Simulation summary

crystal & space group & system & functional & result & measured \\
\hline
Mg3BN3 & P4/mmm & - & DFT (r2SCAN) & D$_{calc}$ 2.80 g/cm3; ΔE vs. competing phases 65 meV atom⁻¹; cohesive energy (E$_{coh}$) 4.66 eV/atom & Mg3BN3 (hexagonal, Mg3BN3(I), low-pressure phase, P63/mmc): density 2.39 g/cm³ \\
SnWO$_{4}$ & P2$_{1}$3, cubic & - & DFT (r2SCAN) & E$_{ST}$ (electron) 1.14 eV; electron polaron level below the CBM 2.56 eV & - \\
monoclinic Y$_{2}$O$_{3}$ & C2/m, monoclinic & - & DFT (r2SCAN) & magnetic moment 0.00 Bohr magnetons per atom & - \\
CaYPb & I4/mmm, tetragonal & (001) surface plane & DFT-PBE & surface energy γ 0.44 J/m^2 & - \\
Zn$_{4}$P$_{6}$N$_{12}$S & I$\bar{4}$3m, cubic & - & DFT (r2SCAN) & D$_{calc}$ 3.93 g/cm3; ΔE vs. competing phases -82 meV atom⁻¹; cohesive energy (E$_{coh}$) 4.45 eV/atom & density 3.86 g/cm³ (cubic, X-ray density from lattice parameter) \\
RaBaO$_{2}$ & P$\bar{3}$m1, trigonal & - & DFT (LDA) & D$_{calc}$ 7.78 g/cm3 & - \\
EuPd$_{2}$PtP & P4/nmm, tetragonal & - & DFT (r2SCAN) & D$_{calc}$ 10.80 g/cm3; ΔE vs. competing phases -15 meV atom⁻¹; cohesive energy (E$_{coh}$) 4.84 eV/atom; total density of states (TDOS) at E$_{F}$ 0.91 per eV per atom & - \\
CaC2-type LuC2 & I4/mmm & - & DFT-PBE & magnetic moment 0.00 Bohr magnetons per atom & - \\